Crystal, Space group, Functional, Volume per atom [Å³ per atom]
thorium ditelluride, No. 166, HSE06+D3, 37.4
Li2SiSb, No. 123, r²SCAN, 17.7